Simulation summary

At the PET-MAD-S 1.6 (machine-learned potential) level, Ge$_5$Si$_9$ [R3m, No. 160] ((10$\bar{1}$0) in-plane biaxial strain of +0.5%) shows a ΔE vs. the undeformed cell of 0.545 meV atom⁻¹ and a direction-averaged in-plane stress σ$_{ip}$ (positive for tension) of 0.836 GPa. According to PET-OMAD-S (machine-learned potential), Sn$_2$GeSi [P$\bar{4}$m2, No. 115] (+1% strain along [110], no Poisson relaxation) has a ΔE vs. the undeformed cell of 0.674 meV atom⁻¹ and a uniaxial stress (tension positive) of 0.788 GPa.